Computed values

r2SCAN meta-GGA predicts that a free-standing 1.32 nm thick (111) film of Rh (Fm-3m) (6 atomic layers) (remark: magnetic here, unlike the bulk, perhaps spuriously; functionals differ widely on its moments) has a N(EF) of 1.23 states/(eV atom).